Calculated properties

Within rev-vdW-DF2, cyclo[CH2CH2CH2CHCH2CH2CHCH] on the Al termination of θ-CuAl2(001) is found to have a net Bader charge on the adsorbate of -1.94 e, a work function change on adsorption (one adsorbate per 1.46 nm²) of -0.08 eV and a highest harmonic wavenumber of the adsorbate of 2935 cm-1.
Within rev-vdW-DF2, SiFI2 adsorbed on Ni-terminated δ-Ni2Si(100) (axes b < a < c) (remark: some starts fell apart, so it may be short-lived) is found to have a net Bader charge on the adsorbate of 0.03 e, a work function change on adsorption (one adsorbate per 1.05 nm²) of 0.06 eV and a highest harmonic wavenumber of the adsorbate of 830 cm-1.
adsorbed cyclo-C(CO)CCHCHCH on the (111) surface of platinum was studied in rev-vdW-DF2, where its net Bader charge on the adsorbate equals -0.13 e, its work function change on adsorption (one adsorbate per 1.29 nm²) equals -0.44 eV and its highest harmonic wavenumber of the adsorbate equals 3140 cm-1.
W(CO)6 adsorbed on bare Cu(111) (coverage 1.14 per nm², intact) was studied in r²SCAN+rVV10 (remark: at best metastable, as a reacted form is lower in r2SCAN+rVV10), where its net Bader charge on the adsorbate equals -0.46 e and its work function change on adsorption equals -0.18 eV.
Within r²SCAN+rVV10, SiH2 adsorbed on the clean Mo(110) surface (adsorbed as the whole molecule, 0.89 per square nanometre) (remark: at best metastable, as a reacted form is lower in r2SCAN+rVV10) is found to have a net Bader charge on the adsorbate of -0.51 e and a work function change on adsorption of -0.05 eV.
CH2C(CH)N on the Si-terminated (111) surface of CoSi2 was studied in rev-vdW-DF2, where its net Bader charge on the adsorbate equals -2.23 e, its work function change on adsorption (one adsorbate per 1.12 nm²) equals -0.41 eV and its highest harmonic wavenumber of the adsorbate equals 3059 cm-1.
the Rh(CH3C(O)CHC(CH2)O)(C2H4)2 surface species on the (111) facet of Rh was studied in rev-vdW-DF2, where its net Bader charge on the adsorbate equals -0.37 e, its work function change on adsorption (one adsorbate per 1.57 nm²) equals -0.91 eV and its highest harmonic wavenumber of the adsorbate equals 3115 cm-1.
Within r²SCAN+rVV10, atomic F adsorbed on GaN(0001), with H on three in four of the top Ga atoms (θ = 0.95 nm⁻²) (remark: a self-trapped state could be lower; the gap nearly closes, so it's sensitive to the cell and method; the slab has an unscreened polarization field; at best metastable, as a reacted form is lower in r2SCAN+rVV10) is found to have a net Bader charge on the adsorbate of -0.75 e, a vacuum level shift on adsorption of 0.54 eV and a magnitude of the adsorbate's Hirshfeld spin moment of 0.00 μB.
Within rev-vdW-DF2, Al(CH3CH(CH2)CH3)2 adsorbed on Al-terminated γ-TiAl(110) (remark: some starts fell apart, so it may be short-lived) is found to have a net Bader charge on the adsorbate of -0.51 e, a work function change on adsorption (one adsorbate per 1.37 nm²) of -0.28 eV and a highest harmonic wavenumber of the adsorbate of 2999 cm-1.
CH3NC(CH3)N on the Al-terminated (100) surface of RuAl was studied in rev-vdW-DF2 (remark: the program warned about an electronic state), where its net Bader charge on the adsorbate equals -1.68 e, its work function change on adsorption (one adsorbate per 1.07 nm²) equals -0.32 eV and its highest harmonic wavenumber of the adsorbate equals 3053 cm-1.
Within r²SCAN+rVV10, EtCOOH adsorbed on bare Si(100), with buckled dimers (p(2×2)) (adsorbed as the whole molecule, 0.85 per square nanometre) is found to have a net Bader charge on the adsorbate of -1.30 e and a vacuum level shift on adsorption of -0.04 eV.
Within rev-vdW-DF2, EtCp adsorbed on Al/Co-terminated CoAl(110) is found to have a net Bader charge on the adsorbate of -0.72 e, a work function change on adsorption (one adsorbate per 0.91 nm²) of -0.80 eV and a highest harmonic wavenumber of the adsorbate of 3106 cm-1.
Within rev-vdW-DF2, Ir(CH3C(O)CHC(CH2)O) adsorbed on Si-terminated IrSi(011) (axes b < a < c) is found to have a net Bader charge on the adsorbate of -1.46 e, a work function change on adsorption (one adsorbate per 1.57 nm²) of -0.64 eV and a highest harmonic wavenumber of the adsorbate of 3062 cm-1.
Within rev-vdW-DF2, the CH2OH adsorbate on Ru(10-15) is found to have a net Bader charge on the adsorbate of -0.20 e, a work function change on adsorption (one adsorbate per 1.35 nm²) of -0.16 eV and a highest harmonic wavenumber of the adsorbate of 3362 cm-1.
Within r²SCAN+rVV10, AlMe2(OiPr) adsorbed on hydroxylated wurtzite ZnO(10-10), with 3.0 terminal OH, 3.0 bridging OH and 3.0 H2O per nm² (adsorbed as the whole molecule, 0.75 per square nanometre) is found to have a net Bader charge on the adsorbate of 0.07 e and a vacuum level shift on adsorption of 0.49 eV.
Within rev-vdW-DF2, Pt(CH2)(ads) on PtSi(011) (b < a < c setting) with outermost Si layer is found to have a net Bader charge on the adsorbate of -1.00 e, a work function change on adsorption (one adsorbate per 1.58 nm²) of -0.13 eV and a highest harmonic wavenumber of the adsorbate of 3017 cm-1.